DFT-r2SCAN gives Ir3Ga4 (R-3m) an interband part of Im ε(ω) at a photon energy of 0.5 eV of 34, an interband part of Im ε(ω) at a photon energy of 0.75 eV of 33, an interband part of Im ε(ω) at a photon energy of 1 eV of 31, an interband part of Im ε(ω) at a photon energy of 1.25 eV of 25, an interband part of Im ε(ω) at a photon energy of 1.5 eV of 19 and an interband part of Im ε(ω) at a photon energy of 2 eV of 16.
DFT-r2SCAN predicts that orthorhombic YIrSi2 (No. 63) has an interband part of Im ε(ω) at a photon energy of 0.5 eV of 48, an interband part of Im ε(ω) at a photon energy of 0.75 eV of 35, an interband part of Im ε(ω) at a photon energy of 1 eV of 25, an interband part of Im ε(ω) at a photon energy of 1.25 eV of 18, an interband part of Im ε(ω) at a photon energy of 1.5 eV of 15 and an interband part of Im ε(ω) at a photon energy of 2 eV of 14.
DFT-r2SCAN gives orthorhombic MgRu3B4 (No. 63) an interband part of Im ε(ω) at a photon energy of 3 eV of 15 and an interband part of Im ε(ω) at a photon energy of 5 eV of 11.
DFT-r2SCAN gives Ag2HgGeO4 (Fmm2) an interband part of Im ε(ω) at a photon energy of 0.5 eV of 2.7, an interband part of Im ε(ω) at a photon energy of 0.75 eV of 2.2, an interband part of Im ε(ω) at a photon energy of 1 eV of 2.2, an interband part of Im ε(ω) at a photon energy of 1.25 eV of 2.0, an interband part of Im ε(ω) at a photon energy of 1.5 eV of 1.8 and an interband part of Im ε(ω) at a photon energy of 2 eV of 1.7.
DFT-r2SCAN predicts that Ba4AgAu3 (Pmm2) has an interband part of Im ε(ω) at a photon energy of 3 eV of 4.8 and an interband part of Im ε(ω) at a photon energy of 5 eV of 4.3.
DFT-r2SCAN predicts that hexagonal YZn5 (No. 191) has an interband part of Im ε(ω) at a photon energy of 0.5 eV of 32, an interband part of Im ε(ω) at a photon energy of 0.75 eV of 17, an interband part of Im ε(ω) at a photon energy of 1 eV of 17, an interband part of Im ε(ω) at a photon energy of 1.25 eV of 19, an interband part of Im ε(ω) at a photon energy of 1.5 eV of 24 and an interband part of Im ε(ω) at a photon energy of 2 eV of 24.
DFT-r2SCAN predicts that hexagonal Sc3Pd5Ag (No. 193) has an interband part of Im ε(ω) at a photon energy of 0.5 eV of 73, an interband part of Im ε(ω) at a photon energy of 0.75 eV of 27, an interband part of Im ε(ω) at a photon energy of 1 eV of 14, an interband part of Im ε(ω) at a photon energy of 1.25 eV of 9.9, an interband part of Im ε(ω) at a photon energy of 1.5 eV of 9.1 and an interband part of Im ε(ω) at a photon energy of 2 eV of 12.
DFT-r2SCAN predicts that MgNiAu6 (P4/mmm) has an interband part of Im ε(ω) at a photon energy of 0.5 eV of 104, an interband part of Im ε(ω) at a photon energy of 0.75 eV of 51, an interband part of Im ε(ω) at a photon energy of 1 eV of 32, an interband part of Im ε(ω) at a photon energy of 1.25 eV of 23, an interband part of Im ε(ω) at a photon energy of 1.5 eV of 19 and an interband part of Im ε(ω) at a photon energy of 2 eV of 11.
DFT-r2SCAN predicts that Pd8P2S (C2/m) has an interband part of Im ε(ω) at a photon energy of 3 eV of 12 and an interband part of Im ε(ω) at a photon energy of 5 eV of 6.3.
DFT-r2SCAN gives hexagonal HfPtIn (No. 190) an interband part of Im ε(ω) at a photon energy of 3 eV of 15 and an interband part of Im ε(ω) at a photon energy of 5 eV of 12.
DFT-r2SCAN gives monoclinic Pt4ZnSi3 (No. 6) an interband part of Im ε(ω) at a photon energy of 3 eV of 19 and an interband part of Im ε(ω) at a photon energy of 5 eV of 10.
DFT-r2SCAN gives La3Rh7Cu2 (R-3m) an interband part of Im ε(ω) at a photon energy of 3 eV of 17 and an interband part of Im ε(ω) at a photon energy of 5 eV of 8.3.